orthorhombic NdNiGa2 (space group Cmmm) was studied in r2SCAN meta-GGA, where its average Bader volume of Nd equals 20.4 Å^3, its average Bader volume of Ni equals 15.8 Å^3 and its average Bader volume of Ga equals 19.7 Å^3.
Within r²SCAN shifted to the HSE06 gap, orthorhombic SrCu2Se2 (space group Pnma) is found to have a refractive index in the long-wavelength limit of 2.82, a clamped-ion dielectric permittivity ε(∞) of 7.95, a refractive index at a wavelength of 589 nm of 3.17, a static electronic birefringence of 0.129, a birefringence Δn at 589 nm of 0.411 and a direct optical absorption onset E_onset at 1 μm⁻¹ of 1.60 eV.
orthorhombic YNi4Ge (space group Cmmm) was studied in r2SCAN meta-GGA, where its Y 4d PDOS per atom integrated over occupied states equals 2.2, its yttrium 4d band centre (filled states only, Fermi level at zero) equals -2.85 eV, its Ni 3d PDOS per atom integrated over occupied states equals 8.9, its nickel 3d band centre (filled states only, Fermi level at zero) equals -1.96 eV, its Ge 4s PDOS per atom integrated over occupied states equals 1.4 and its germanium 4s band centre (filled states only, Fermi level at zero) equals -9.94 eV.
Within r²SCAN+rVV10, C13H9I4N (space group P-1) is found to have a C 2p PDOS per atom integrated over occupied states of 2.7, an occupied C 2p band centre relative to the VBM of -5.48 eV, a H 1s PDOS per atom integrated over occupied states of 0.6, an occupied H 1s band centre relative to the VBM of -6.40 eV, a N 2p PDOS per atom integrated over occupied states of 2.4 and an occupied N 2p band centre relative to the VBM of -6.79 eV.
Within HSE06 hybrid DFT, hexagonal AcTeF (space group P-6m2) is found to have a calculated Eg (direct) of 1.76 eV, a calculated E_gap with SO coupling of 1.43 eV and a calculated spin-orbit-corrected direct band-gap energy of 1.43 eV.
SrSbSe3 (space group P212121) was studied in r²SCAN+rVV10 shifted to the HSE06 gap, where its refractive index in the long-wavelength limit equals 3.47, its clamped-ion dielectric permittivity ε(∞) equals 12.0, its refractive index at a wavelength of 589 nm equals 4.47, its static electronic birefringence equals 0.862, its birefringence Δn at 589 nm equals 2.124 and its direct optical absorption onset E_onset at 1 μm⁻¹ equals 1.20 eV.
monoclinic Rb2MnI4 (space group P2_1/m) was studied in r²SCAN+U+rVV10, where its Mn–I nearest-neighbor distance equals 2.69 Å and its Rb–I nearest-neighbor distance equals 3.63 Å.
orthorhombic Na2SrHgSb2 (space group Pmc2_1) was studied in r²SCAN+rVV10, where its average electron effective mass equals 0.07 m_e.
Within r2SCAN meta-GGA, hexagonal MnSn (space group P6_3/mmc) (remark: metallic, and in good metals electrons carry most of the heat) is found to have a B/G ratio of 2.17, a speed of sound (longitudinal) of 3.92 km s⁻¹, a transverse sound velocity of 2.09 km s⁻¹, an average sound velocity of 2.34 km s⁻¹, a T_Debye of 253 K and a theoretical minimum κL of 0.60 W m-1 K-1.
Nd2H2I3Br (space group P3m1) was studied in r²SCAN+rVV10 shifted to the HSE06 gap (remark: 4f levels left out), where its direct optical absorption onset E_onset at 1 μm⁻¹ equals 4.03 eV, its calculated absorption edge offset above Eg equals 0.20 eV, its direct optical absorption onset E_onset at 10 μm⁻¹ equals 4.13 eV, its α at 589 nm (direct transitions only) equals 0.00 per μm and its theoretical maximum power conversion efficiency of a 0.5 μm thick solar cell from direct absorption equals 0.0 %.
Within r2SCAN meta-GGA, orthorhombic RbTlSO4 (space group Cmcm) is found to have an electric field gradient Vzz at Rb of 2.71 ×10²¹ V/m², a quadrupole asymmetry parameter for rubidium of 0.09, a size of the Rb NMR quadrupolar coupling CQ of 8.73 MHz, a highest Rb NQR frequency of 4.37 MHz, an electric field gradient Vzz at Tl of 2.45 ×10²¹ V/m² and a quadrupole asymmetry parameter for thallium of 0.99.
Within r2SCAN meta-GGA, GdAuAs2 (space group Pnma) is found to have an average Bader charge of Gd of 1.67 e, an average Bader charge of Au of -0.29 e and an average Bader charge of As of -0.69 e.
tetragonal SrLaAgZn (space group P4mm) was studied in r2SCAN meta-GGA, where its size of the La NMR quadrupolar coupling CQ equals 7.32 MHz, its highest La NQR frequency equals 1.57 MHz, its electric field gradient Vzz at Ag equals -3.72 ×10²¹ V/m², its quadrupole asymmetry parameter for silver equals 0.00, its electric field gradient Vzz at Zn equals 0.38 ×10²¹ V/m² and its quadrupole asymmetry parameter for zinc equals 0.00.
RbLiTiTe3 (space group P21/m) was studied in r²SCAN+rVV10, where its Li–Te nearest-neighbor distance equals 2.70 Å, its Ti–Te nearest-neighbor distance equals 2.72 Å and its Rb–Te nearest-neighbor distance equals 3.59 Å.
Within r2SCAN meta-GGA, hexagonal CaEu2Ag3Pb3 (space group P-6m2) is found to have an Ag–Pb nearest-neighbor distance of 2.85 Å, a Ca–Pb nearest-neighbor distance of 3.30 Å and a Eu–Ag nearest-neighbor distance of 3.32 Å.
Within r2SCAN meta-GGA, tetragonal BaCo2AsP (space group I4mm) is found to have a ρλ product along the least favorable axis of 43.0 ×10⁻¹⁶ Ω m² and a transport spin polarization Pt of 40 %.
rhombohedral LaAu3F12 (space group R-3c) was studied in r2SCAN meta-GGA, where its Au–F nearest-neighbor distance equals 1.91 Å and its La–F nearest-neighbor distance equals 2.43 Å.
Within r²SCAN+U, monoclinic Na2MoReO6 (space group P2_1/c) is found to have a splitting between the top valence band and the next same-spin band of 0.00 eV.
monoclinic Rb3K2ReO6 (space group C2/m) was studied in r2SCAN meta-GGA, where its energy separation between the two highest valence bands equals 0.00 eV.
Within r²SCAN+U, monoclinic NiGa2CrO6 (space group C2/c) is found to have a bulk modulus B0 of 180 GPa.
Within r2SCAN meta-GGA, orthorhombic HoNiGa4 (space group Cmcm) is found to have an enthalpy of formation of -0.57 eV atom⁻¹.
Ag2Au2Al (space group Cmc21) was studied in r2SCAN meta-GGA, where its ρλ product along the least favorable axis equals 15.2 ×10⁻¹⁶ Ω m².
Within r²SCAN+U, monoclinic Cu2CoF9 (space group C2/m) is found to have an electric field gradient Vzz at Cu of -0.96 ×10²¹ V/m², a quadrupole asymmetry parameter for copper of 0.08, a size of the Cu NMR quadrupolar coupling CQ of 5.12 MHz, a highest Cu NQR frequency of 2.56 MHz, an electric field gradient Vzz at Co of 23.1 ×10²¹ V/m² and a quadrupole asymmetry parameter for cobalt of 0.11.
Within r2SCAN meta-GGA, rhombohedral Ca3PdAu8 (space group R3m) is found to have a plasma energy of 4.85 eV, a r.m.s. Fermi speed of 7.48 ×10⁵ m/s, a resistivity–mean free path product (ρλ) of 17.1 ×10⁻¹⁶ Ω m², a smallest intraband plasma frequency of 4.81 eV, a maximum Drude plasma frequency of 4.86 eV and a ρλ along the most favorable axis of 16.7 ×10⁻¹⁶ Ω m².